{"compound": "Ca₄N₂ClI", "space_group": "#187", "system": "-3% [11-20] uniaxial strain", "method": "DFT (LDA)", "lowest optical-branch frequency at the BZ center (negative for an imaginary mode) [cm^-1]": 69.27}
{"compound": "Sn₂ZrS₂Se₄", "space_group": "#156", "method": "r2SCAN+D3(BJ)", "lowest optical-branch frequency at the BZ center (negative for an imaginary mode) [cm^-1]": 20.18}
{"compound": "ZnN₆", "space_group": "#14", "system": "-0.75% [010] uniaxial strain", "method": "rVV10", "lowest optical-branch frequency at the BZ center (negative for an imaginary mode) [cm^-1]": 32.18}
{"compound": "ZnSeF", "space_group": "#5", "system": "(001) biaxial strain, ε = +1.6%", "method": "MACE-MPA-0+D3(BJ) (machine-learned potential)", "lowest optical-branch frequency at the BZ center (negative for an imaginary mode) [cm^-1]": 76.46}
{"compound": "ZnTe", "space_group": "#186", "system": "pressure: 4 GPa", "method": "DFT (PBEsol)", "lowest optical-branch frequency at the BZ center (negative for an imaginary mode) [cm^-1]": 24.61}
{"compound": "MoNbVP₃", "space_group": "#146", "system": "(0001) biaxial strain, ε = -1.6%", "method": "SevenNet-0 (machine-learned potential)", "lowest optical-branch frequency at the BZ center (negative for an imaginary mode) [cm^-1]": 104.3}
{"compound": "Ta₂NbZrGe₂", "space_group": "#99", "method": "PET-OMAD-S (machine-learned potential)", "lowest optical-branch frequency at the BZ center (negative for an imaginary mode) [cm^-1]": 97.80}
{"compound": "SnScSbTe₄", "space_group": "#160", "system": "[0001] axis strained by +2%, remaining dimensions unchanged", "method": "rVV10", "lowest optical-branch frequency at the BZ center (negative for an imaginary mode) [cm^-1]": 28.80}
{"compound": "Cu₂SbTe", "space_group": "#187", "method": "DFT (PBEsol)", "lowest optical-branch frequency at the BZ center (negative for an imaginary mode) [cm^-1]": 94.30, "basal-plane resistivity due to electron-phonon scattering at room temperature [μΩ-cm]": 12.04, "phonon-limited resistivity along the c axis at room temperature [μΩ-cm]": 10.26, "electron-phonon mass enhancement parameter λ": 0.522, "mean free path l_e of conduction electrons at room temperature [nm]": 8.264}
{"compound": "Cu₄Sb", "space_group": "#87", "method": "HSE12", "lowest optical-branch frequency at the BZ center (negative for an imaginary mode) [cm^-1]": 97.64}
{"compound": "SnSi₃", "space_group": "#166", "system": "(0001) biaxial strain, ε = -1.5%", "method": "DFT (PBEsol)", "lowest optical-branch frequency at the BZ center (negative for an imaginary mode) [cm^-1]": 47.08}
{"compound": "AgIn3Sb2Te2", "space_group": "P-4m2", "system": "+2% biaxial strain in the (001) plane", "method": "DFT (r2SCAN)", "lowest optical-branch frequency at the BZ center (negative for an imaginary mode) [cm^-1]": 29.68}